1. La<sub>2</sub>NiAl<sub>4</sub>Ge<sub>2</sub>(100) (I4/mmm), t<sub>film</sub> = 4.2 Å: DFT (LDA) work function 3.71 eV
2. BaPbHgO<sub>2</sub>Br<sub>2</sub> (Cm), neutral lead vacancy (V<sub>Pb</sub>), 28-atom cell, chemical potentials of the pure elements: r2SCAN+rVV10 defect formation energy 5.29 eV
3. ordered Hf<sub>0.5</sub>Zr<sub>0.5</sub>O<sub>2</sub> (I4<sub>1</sub>/a), neutral oxygen vacancy (V<sub>O</sub>), 24-atom cell, chemical potentials of the pure elements: DFT (r2SCAN) defect formation energy 6.46 eV
4. Sc5FeZn4 (P4/mmm), (110) surface, 6.8 Å film: SevenNet-l3i5 (machine-learned potential) surface energy 0.93 J/m²
5. IrCo<sub>4</sub>Ni<sub>2</sub>(11-20) (R3m), t<sub>film</sub> = 5.1 Å: DFT (r2SCAN) surface energy 2.45 J/m²
6. CaNi2Cu4 (I4/mmm), Au substituting for Ni, 1 in 8: DFT (r2SCAN) lattice constant a 6.248 Å, lattice constant c 4.879 Å, mean distance from the doped site to its 10 nearest neighbours 2.643 Å, change in volume per atom 2.479 %
7. Y<sub>9</sub>Zn<sub>2</sub>Ga (Cmmm): DFT-PBEsol density of states within about 0.4 eV of the Fermi level 1.215 states/eV per atom, shear modulus (Hill average) 28.03 GPa, Young's modulus (Hill average) 70.55 GPa, highest zone-centre vibration of the computed cell 165.3 cm⁻¹, energy of mixing from Y3Zn and Y3Ga in the P4/mmm structure -0.814 meV/atom, Poisson's ratio (Hill average) 0.259
8. SrBi<sub>2</sub>O<sub>4</sub> (R-3m), 2D sheet, layer count 1: rev-vdW-DF2 ionization potential 4.72 eV
9. beta-cobalt metal: hybrid DFT (HSE06) theoretical band gap 0.00 eV [experimental value: band gap = 0 eV (A1, metallic, no gap)]
10. SrPtIn, (001) film, about 14 Å thick (on the ordered crystal's own axes), with Au for the outermost Pt: DFT (r2SCAN) work function 3.55 eV
11. Y3GaN (Pm-3m), neutral Y vacancy, 40-atom cell, from the pure elements: PET-OMat-S (machine-learned potential) defect formation energy 1.87 eV
12. Sc<sub>15</sub>WSi<sub>32</sub> (P1): HISS density of states within about 0.4 eV of the Fermi level 0.273 states/eV per atom
13. Sc<sub>5</sub>RhAu<sub>4</sub>(110) (P4/mmm), t<sub>film</sub> = 7.0 Å: hybrid DFT (HSE06) theoretical band gap 0.00 eV
14. cobalt(II) hexafluoroantimonate (P-1), 2D sheet, N = 2 layers: r2SCAN+rVV10 net moment 0.20 μB per atom
15. distrontium zinc disilicate (P-42<sub>1</sub>m), boron on the silicon site (B<sub>Si</sub>), 1/8 substitution: DFT (r2SCAN) net spin moment of the cell 1 μB, largest spin moment on one atom 0.487 μB
16. FePtPdNi<sub>5</sub> (Pmmm), neutral platinum-on-palladium antisite defect (Pt<sub>Pd</sub>), 32-atom cell, chemical potentials of the pure elements: r2SCAN+rVV10 defect formation energy -0.36 eV